Computed values

With GGA-PBEsol, we obtain for a neutral Pt self-interstitial in Sr6RhPt in P-31c (supercell of 32 atoms) an electronic DOS in a window of about ±0.4 eV centered on the Fermi energy of 0.580 states/eV per atom.
With r²SCAN, we obtain for a Pt-on-Pd substitution (site 2 of 4) in Fe2Pd9Bi in P4/mmm (on 1 of 18 sublattice sites) (remark: doubtful: it includes the strain energy of another functional's geometry) a substitution energy E_sub of -0.24 eV.
Calculations on Ni3Sn2Sb in Cmcm with GGA-PBEsol yield an enthalpy of formation of -0.33 eV/atom.
With HSE, we obtain for Cd4SeSTe2 in I-4 a calculated band gap of 1.53 eV.
Calculations on Ca substituting for Rb in RbBaRhF6 in F-43m (1 in 4) with r²SCAN yield a unit cell dimension a of 8.172 Å, an average distance from the dopant site to its 12 nearest neighbors of 2.666 Å and a per-atom volume change ΔV/V_0 of -2.916 %.
Calculations on the (100) surface plane of ZnIn5Ga4 in C2/m (film thickness 8.4 Å) with r²SCAN yield a nearest-neighbor distance averaged over all atoms of 2.792 Å and a minimum atomic pair distance r_min of 2.553 Å.
Calculations on Co5Cu2 in R-3m with r²SCAN+rVV10 yield an electronic DOS in a window of about ±0.2 eV centered on the Fermi energy of 0.635 states/eV per atom, a degree of spin polarisation around E_F of -58.25 % and a highest spin magnetic moment among all atomic sites of 1.891 μ_B.
With r²SCAN, we obtain for a neutral N vacancy (next to 1 Ga and 5 Sc) in ordered Sc0.75Ga0.25N in C2/m (supercell of 32 atoms) a calculated largest energy gap near the Fermi level of 0.693 eV and a calculated highest occupied to lowest unoccupied eigenvalue gap of 0.000 eV.